Calculated properties

## CaF2(111) facet, reaction Ca(C2H5)* + F* → Ca vacancy + CaF(C2H5)(g) at a top Ca atom (originally bonded to 7 F), 1.52 nm² supercell
r²SCAN+rVV10 results
remark: not checked against measurements
etch product desorption energy: 6.12 eV

## amorphous indium gallium oxide with an atomic In:Ga ratio of 1:2, Ga atom (with a share of the trapped electrons; neighbours O at 1.89, 1.93 and 1.95 Å; nearest metal In at 2.71 Å; 1.59 Å from the defect) at an O vacancy (charge 0; the missing O was bonded to 1 In and 2 Ga; nearest metals Ga at 1.6 Å, In at 1.7 Å, Ga at 1.9 Å, Ga at 3.0 Å and Ga at 3.4 Å)
r²SCAN ΔSCF results
remark: not checked against measurements; a learned potential made the glass
ΔBE(Ga 2p) relative to the Ga mean in the defect-free film: -0.38 eV

## gaseous IrCp(vtms)(CO), name: carbonyl(cyclopentadienyl)(vinyltrimethylsilane)iridium
binary-encounter-Bethe (BEB) theory on G0W0 levels//ωB97X-D3(BJ) results
remark: not checked against measurements
peak total electron-impact ionisation cross-section: 41.4 Å²
energy of the electron-impact ionisation cross-section maximum: 71 eV

## α-cristobalite SiO2(101) surface with 4.9 single silanol groups/nm², reaction O-Sn(NMe2)3* + N2H4 → O-Sn(NMe2)2(NHNH2)* + HNMe2 (co-reactant's ligand exchange; following O-H* + Sn(NMe2)4 → O-Sn(NMe2)3* + HNMe2; the grafted Sn is bonded to one O of the surface), cell area 1.63 nm²
r²SCAN+rVV10 results
remark: this method missed its lab check on barriers; a barrierless path may exist
ΔE‡ relative to the adsorbed reactants: 0.07 eV
energy of the transition state with respect to the infinitely separated reactants: -0.89 eV
reverse activation barrier Ea,r with respect to the adsorbed products: 0.01 eV
overall Ea (max. rise from any state to a later state, incl. desorption): 0.88 eV

## HfSSe (Se-Hf-S upward) on HfS2, AbC AcB stacked heterobilayer, sites labeled bottom to top, uppercase for anions and lowercase for cations, strained to the same lattice parameter
optB86b-vdW results
remark: not checked against measurements
calculated energy gap: 0.57 eV

## HfI2* → HfI* + I* on Hf/N-terminated HfN(100)
RPBE//rev-vdW-DF2 results
remark: the saddle has no imaginary mode on a rigid slab
ETS − EIS, with the adsorbed reactant as initial state: 0.77 eV

## Ge(100)-(2×1), with one F on each dimer atom, etch step (*Ge)GeF3 + HCl(g) → *GeH + GeClF3(g) (HCl breaking the last Ge-Ge back bond; once the site has reacted with 2 F2), 1.28 nm² cell
transition-state theory on rev-vdW-DF2//r²SCAN+rVV10 results
remark: r2SCAN+rVV10 missed its lab check on barriers; other bonds change too
log10 of the forward rate per vacant site (s⁻¹) from the gas at a reactant partial pressure of 1 Torr and 25 °C: -16.1
log10 of the forward rate per vacant site (s⁻¹) from the gas at a reactant partial pressure of 1 Torr and 250 °C: -8.2
log10 of the forward rate per vacant site (s⁻¹) from the gas at a reactant partial pressure of 1 Torr and 600 °C: -3.8
log10 k (k in s⁻¹, reaction from the adsorbed state, 25 °C): -11.5
log10 k (k in s⁻¹, reaction from the adsorbed state, 250 °C): -1.3
log10 k (k in s⁻¹, reaction from the adsorbed state, 600 °C): 4.1

## unsupported (001) nanosheet of 6 cation layers taken from the θ polymorph of Al2O3 (C2/m), orientation referred to a 11.8 Å × 2.9 Å × 5.6 Å cell, in-plane strain εxx = εyy = -2%, uncovered faces
one-shot HSE06 on r²SCAN+rVV10 orbitals and geometries results
remark: not checked against measurements
surface energy σ (mean of both faces, relative to the equally strained crystal): 1.93 J m⁻²
energy relative to the bulk α (corundum, R-3c) phase without strain: 404.7 meV per cation

## Mg3CdTe4 (space group P-43m), Cu on Mg's site, an ordered alloy
HSE results
remark: this method missed its lab check
minimum stable charge state: -1 e

## originally adsorbate-free amorphous InGaZnO4 following oxygen-to-chlorine exchange (6.0 O removed per nm², 2 Cl added per O removed), reaction O(surface) + 2 HCl(g) → 2 Cl(surface) + H2O(g), 1.16 nm² supercell
rev-vdW-DF2//r²SCAN+rVV10 results
remark: not checked against measurements; a rebuilt layer, which a real surface needn't reach; one patch of a glass that a learned potential made
average reaction energy from 3.4 per nm² to this coverage: -1.47 eV

## aluminum arsenide (AlAs) (space group F-43m, cubic), O_As at the As core of the 90° Shockley partial dislocation, Burgers vector 1/6⟨112⟩, line along ⟨110⟩, glide plane (111), core structure: glide set, with the double-period reconstruction, one defect per 16.1 Å of line
HSE06 on r²SCAN geometries results
remark: not checked against measurements
lowest-formation-energy charge state in the dislocation core, EF at midgap: -1 e
lowest-formation-energy charge state in the bulk crystal, EF at midgap: 1 e
charge transition level ε(+1/0) in the bulk, relative to the VBM: 1.41 eV
charge transition level ε(0/-1) in the bulk, relative to the VBM: 1.45 eV

## monoclinic gallia, pair made of a Be-on-Ga substitution and a Ca-on-Ga substitution, charge -1, spin 1/2, on the Ga site with 4 O at a mean 1.84 Å and the Ga site with 6 O at a mean 2.00 Å, about C1 symmetry, nucleus: Be with 4 O at 1.63 to 1.73 Å, part of the defect, 1.73 Å from the atom with the most spin
DD-PBE0 on HSE06 geometries results
isotropic part of the beryllium-9 hyperfine coupling tensor: 3.68 MHz
axial hyperfine constant (A∥ − a_iso)/2 of the ⁹Be nucleus: -1.40 MHz
e²qQ/h (⁹Be): 0.71 MHz
spin-up minus spin-down electron count in the atom's Voronoi cell: -0.007 electrons

## the reactant complex of the gas-phase protolysis RuCl4 + HN(CH3)2 → Ru(N(CH3)2)Cl3 + HCl, singlet
PW6B95-D3(BJ)//ωB97X-D3(BJ) results
remark: not checked against measurements; a ground state's spin is unsure; spin-contaminated
H − H(separated reactants) at 298 K: -118.0 kJ mol⁻¹

## InSb (F-43m) with Mg on 6.25% of the In sites (9.0×10²⁰ cm⁻³), periodic array of neutral dopants, at the undoped r2SCAN+rVV10 lattice, no spin-orbit coupling
LAK on r²SCAN geometries results
remark: not checked against measurements
ΔE_VBM (doped minus undoped, host cores aligned): 0.052 eV
retained spectral weight at the valence band maximum (VBM): 99 %
proportion of the VBM wavefunction residing on Mg: 0.4 %
energy shift of the bottom of the conduction band on doping, with the cores of the host atoms lined up: 0.179 eV
unfolded spectral weight of the conduction band minimum: 95 %
CBM weight on Mg: 0.8 %

## tetragonal strontium titanium oxide, pair made of an Al-on-Ti substitution and a H interstitial, 0 charge state, slightly distorted from Cs to C1 symmetry
r²SCAN results
remark: the perfect host has unstable modes in r2SCAN
bond length r(H–O) in the defect centre: 0.968 Å
d(H···O) from the defect H to the closest acceptor it faces: 1.927 Å
average Al–O bond length over 6 bonds to the defect Al: 1.917 Å
net μ_spin: 0 Bohr magnetons

## bare W(100), one impact of a neutral 25 eV He atom, incident along the normal, on a line that passes 1.86 Å from W at the top and 1.91 Å from W at the top, slab at 0 K, at the moment of the greatest force on the projectile
RPBE on r²SCAN geometries results
remark: not checked against measurements; one trajectory, not a mean
potential energy change ΔE_pot from the resting slab and far-off projectile: 22.89 eV